First-principles data

With SevenNet-l3i5 (machine-learned potential), we obtain for Cu2 S1 Se5 Sn2 Y2 in No. 1 a heat of formation of -0.98 eV per atom.
With WC, we obtain for Ba1 O8 Sr1 W2 in No. 82 a heat of formation of -2.66 eV per atom.
With r²SCAN, we obtain for magnesium metaphosphate in No. 162 a heat of formation of -2.40 eV per atom.
Calculations on H1 Na2 P1 S4 in No. 8 with r²SCAN yield a heat of formation of -0.78 eV per atom.
With HSE06, we obtain for Ba1 Ca1 Cu1 Ge1 in No. 160 a heat of formation of -0.38 eV per atom.
With rSCAN, we obtain for RbTlGeCl5Br in Imm2 (remark: doubtful: it includes the strain energy of another functional's geometry) a heat of formation of -1.32 eV per atom.
With PBEsol, we obtain for In1 Lu1 Se2 in No. 38 a heat of formation of -1.09 eV per atom.
Calculations on Ca4 F3 H5 in No. 215 with LDA yield a heat of formation of -2.02 eV per atom.
With r2SCAN+rVV10, we obtain for Al1 Pt1 Zn2 in No. 59 a heat of formation of -0.51 eV per atom.
Calculations on Br4 Hg1 Ti2 in No. 12 with PBEsol yield a heat of formation of -1.11 eV per atom.
With LDA, we obtain for In2 Pd3 Sc2 in No. 166 (remark: doubtful: it includes the strain energy of another functional's geometry) a heat of formation of -0.76 eV per atom.
Calculations on Al2 Co1 Pt2 Ru1 Ti2 in No. 21 with r²SCAN yield a heat of formation of -0.91 eV per atom.
Calculations on NaLi3Be2Te4 in Cm with PBEsol yield a heat of formation of -0.67 eV per atom.
With LDA, we obtain for NaRhSe2 in R-3m a heat of formation of -0.70 eV per atom.
With HSE06, we obtain for double perovskite strontium magnesium molybdenum oxide in No. 87 a heat of formation of -2.67 eV per atom.
Calculations on Ag1 Ga2 Li1 S4 in No. 121 with vdW-DF2 yield a heat of formation of -0.89 eV per atom.
With r²SCAN, we obtain for ZrNb3C2N2 in P4/mmm a heat of formation of -1.04 eV per atom.
With r²SCAN, we obtain for Ba2Cu2MnO2Se2 in I4/mmm a heat of formation of -1.66 eV per atom.
With PET-OMAD-S (machine-learned potential), we obtain for Ba2ZnSi in R3m a heat of formation of -0.32 eV per atom.
With PBEsol, we obtain for Ti2CGe in R3m a heat of formation of -0.88 eV per atom.
Calculations on Mg2 Sn1 Te5 Zn2 in No. 44 with r2SCAN+SOC yield a heat of formation of -0.59 eV per atom.
With r²SCAN, we obtain for WRuAg2 in Amm2 a heat of formation of 0.62 eV per atom.
With SevenNet-0 (machine-learned potential), we obtain for Ca3 Cd2 P4 in No. 12 a heat of formation of -0.81 eV per atom.
With r2SCAN+rVV10, we obtain for N1 Nb1 Ti1 in No. 157 a heat of formation of -1.35 eV per atom.